First-principles data

[optB88-vdW] (101) Ti₂NbRu₃ surface (No. 123), slab thickness = 8.7 Å (remark: doubtful: it includes the strain energy of another functional's geometry): surface energy σ = 2.83 J/m2
[DFT (r2SCAN)] YbNi4As2 (P42/mnm), (001) surface, 9.2 Å film: surface energy σ = 1.66 J/m2
[EAM (force field)] (001) Pt₅Pd₄ surface (No. 71), slab thickness = 17.5 Å: surface energy σ = 2.14 J/m2
[PET-OMAD-S (machine-learned potential)] (010) Ta₃W₂Mo surface (No. 65), slab thickness = 20.3 Å: surface energy σ = 3.00 J/m2
[HISS] Sr2Sc2O5 (C2/m), (010) surface, 8.2 Å film (remark: doubtful: it includes the strain energy of another functional's geometry): surface energy σ = 1.09 J/m2
[DFT (LDA)] (111) delta-titanium dihydride surface, slab thickness = 10.1 Å (remark: doubtful: it includes the strain energy of another functional's geometry): surface energy σ = 1.78 J/m2
[DFT (PBEsol)] PtS2 (Fd-3m), (001) surface, 12.5 Å film: surface energy σ = 0.93 J/m2
[DFT (PBEsol)] (100) In₄GaP₅ surface (No. 82), slab thickness = 13.7 Å: surface energy σ = 0.98 J/m2
[DFT (LDA)] (001) RuAsTe surface (No. 14), slab thickness = 5.9 Å (remark: doubtful: it includes the strain energy of another functional's geometry): surface energy σ = 1.18 J/m2
[BLYP] (10-10) AgCuAl₃ surface (No. 164), slab thickness = 11.0 Å (remark: doubtful: it includes the strain energy of another functional's geometry): surface energy σ = 0.59 J/m2
[DFT (PBEsol)] (100) copper germanium sulfide surface (No. 44), slab thickness = 9.4 Å: surface energy σ = 0.42 J/m2
[DFT (r2SCAN)] (100) In₅PAs₄ surface (No. 139), slab thickness = 7.9 Å: surface energy σ = 0.56 J/m2
[DFT (PBEsol)] (11-20) Rh₂Zn₄GeSi surface (No. 187), slab thickness = 10.2 Å (remark: doubtful: the cells may differ in a second way, such as a distortion that only some of them made, so their differences needn't come from the stated change): surface energy σ = 1.48 J/m2
[EAM (force field)] (010) FeCoNi₃ surface (No. 63), slab thickness = 17.3 Å: surface energy σ = 1.93 J/m2
[r2SCAN+rVV10] (101) SrNi₄Ga₂ surface (No. 140), slab thickness = 13.1 Å: surface energy σ = 1.54 J/m2
[HISS] (100) Au₃Ag₈ surface (No. 12), slab thickness = 13.1 Å (remark: doubtful: it includes the strain energy of another functional's geometry): surface energy σ = 0.99 J/m2